Computed values

Formula; Symmetry; Theory; Result; observed
monoclinic Ca2YSbO6; P21/c, no. 14; r²SCAN; "density 4.91 g/cm³; energy above competing phases -31 meV/atom; cohesive energy 5.73 eV/atom"; -
tetragonal Mo2Si; I4/mcm, no. 140; r²SCAN; "density 8.44 g/cm³; energy above competing phases 60 meV/atom; cohesive energy 5.61 eV/atom; states at Fermi level 0.73 per eV per atom"; -
CaAs2; I4122; r²SCAN; "density 3.36 g/cm³; energy above competing phases 204 meV/atom; cohesive energy 3.28 eV/atom"; -
C6O2F4; P21/c; r²SCAN+D4; "density 2.10 g/cm³; energy above competing phases 409 meV/atom"; -
cubic FeCo; Fd-3m, no. 227; r²SCAN; "density 8.40 g/cm³; energy above competing phases 120 meV/atom; cohesive energy 4.79 eV/atom; states at Fermi level 0.64 per eV per atom"; FeCo (phase not stated): density = 8031 kg/m³
CoPtF6; R-3; r²SCAN; "density 6.23 g/cm³; energy above competing phases -89 meV/atom; cohesive energy 3.80 eV/atom"; density = 6.09 g/cm³ (LiSbF6 type, powder)
orthorhombic Na2CuO2; Cmc21, no. 36; r²SCAN; "density 3.88 g/cm³; energy above competing phases 12 meV/atom; cohesive energy 3.58 eV/atom"; -
CaSn(BO3)2; R-3; r²SCAN; "density 4.17 g/cm³; energy above competing phases -16 meV/atom; cohesive energy 6.11 eV/atom"; density = 4.22 g/cm³ (nordenskioldine, dolomite type, calculated from cell, X-ray)
monoclinic Sr2Si5N8; Cc, no. 9; r²SCAN+rVV10; "density 3.82 g/cm³; energy above competing phases 13 meV/atom; cohesive energy 5.87 eV/atom"; -
HfTa2N; I4/mmm; r²SCAN; "density 14.92 g/cm³; energy above competing phases 46 meV/atom; cohesive energy 7.68 eV/atom; states at Fermi level 0.40 per eV per atom"; -
orthorhombic Y4SnTe3; Cmmm, no. 65; DFT-LDA; "density 6.43 g/cm³; energy above competing phases 7 meV/atom; states at Fermi level 0.38 per eV per atom"; -
trigonal Ac3SnSe2; P-3m1, no. 164; r²SCAN+rVV10; "density 7.70 g/cm³; energy above competing phases 53 meV/atom; cohesive energy 5.13 eV/atom; states at Fermi level 0.38 per eV per atom"; -
Fe2C; Pnnm; r²SCAN; "density 7.24 g/cm³; energy above competing phases 199 meV/atom; cohesive energy 5.45 eV/atom; states at Fermi level 0.53 per eV per atom"; Fe2C (phase not stated): density = 7.16 g/cm³ (X-ray density)
tetragonal Cu8Ge; I4/mmm, no. 139; revTPSS; "density 9.24 g/cm³; states at Fermi level 0.30 per eV per atom"; -
Sr2GeSe2S2; Ama2; r²SCAN+rVV10; "density 4.17 g/cm³; energy above competing phases -20 meV/atom; cohesive energy 4.38 eV/atom"; -
orthorhombic Ho4PtSi3; Pmm2, no. 25; r²SCAN; "density 9.05 g/cm³; energy above competing phases 24 meV/atom; states at Fermi level 0.51 per eV per atom"; -
NiCd; Fd-3m; r²SCAN; "density 9.33 g/cm³; energy above competing phases 15 meV/atom; cohesive energy 2.87 eV/atom; states at Fermi level 0.60 per eV per atom"; -
Sc5BSe4; R-3m; r²SCAN+rVV10; "density 4.76 g/cm³; energy above competing phases 133 meV/atom; cohesive energy 5.36 eV/atom; states at Fermi level 0.52 per eV per atom"; -
hexagonal ZnSe; P63mc, no. 186; r²SCAN; "density 5.27 g/cm³; energy above competing phases -526 meV/atom; cohesive energy 2.85 eV/atom"; "ZnSe (F-43m): cohesive energy = 125 kcal/mol; ZnSe (sphalerite, F-43m): density = 5.28 g/cm³"
epsilon-FeSi; P213; r²SCAN; "density 6.35 g/cm³; cohesive energy 4.94 eV/atom; states at Fermi level 0.328 per eV per atom"; density = 6.1 g/cm³ (cubic, 298 K)
Sc3TiO6; R-3; r²SCAN; "density 3.97 g/cm³; energy above competing phases 24 meV/atom; cohesive energy 7.04 eV/atom"; -
tetragonal Sc2HfN3; I4/mmm, no. 139; r²SCAN; "density 7.54 g/cm³; energy above competing phases 7 meV/atom; cohesive energy 6.95 eV/atom; states at Fermi level 0.17 per eV per atom"; -
monoclinic Zr2SeS5; Pm, no. 6; r²SCAN+rVV10; "density 4.05 g/cm³; energy above competing phases 36 meV/atom; cohesive energy 5.13 eV/atom"; -
orthorhombic WMo5; Cmmm, no. 65; r²SCAN; "density 11.71 g/cm³; energy above competing phases 5 meV/atom; cohesive energy 6.01 eV/atom; states at Fermi level 0.52 per eV per atom"; -